Simulation summary

With optB86b-vdW on r2SCAN geometries, we obtain for Rh on Mo's site in MoSi2 in I4/mmm (remark: not checked against measurements; may not be converged with the cell's size) a solution energy of Rh relative to bulk Rh and bulk Mo of 1.04 eV. Calculations on silver at the nickel position (Ag_Ni) in NiSi2 (nickel disilicide) in Fm-3m, No. 225 with r2SCAN meta-GGA (remark: not checked against measurements) yield a solution energy of Ag relative to bulk Ag and bulk Ni of 3.97 eV.